1. monoclinic ZrO2 in P21/c, Os on Zr's site, charge +2, spin 1, about C1 symmetry, nucleus: Zr with 7 O at 2.04 to 2.27 Å, 3.46 Å from the atom with the most spin: PBEsol on HSE06 geometries net spin on the atom (in its Voronoi cell) 0.007 electrons